Calculated properties

With DFT (PBEsol), we obtain for monoclinic Cu$_{4}$CdSi$_{2}$S$_{7}$ [C2, no. 5] a computed lowest direct bandgap of 1.150 eV.